Calculated properties

TaGe (space group P2₁3), As_{Ge}, 1 of 16 replaced by hybrid DFT (HSE06) -> substitution energy E_sub -0.49 eV
ScGaN2 (space group R-3m), (10-10) surface, 3.6 Å film by GAM -> electron affinity 3.40 eV
AgIn5 (space group I4/mcm), Sn substituting for In (9-fold site), 1 in 20 by hybrid DFT (HSE06) (remark: doubtful) -> substitution energy E_sub 0.28 eV
Cs₂GeCl₄Br₂ (space group I4/mmm) by AM05 (remark: doubtful) -> hole effective mass mh* harmonically averaged over directions 1.592 m0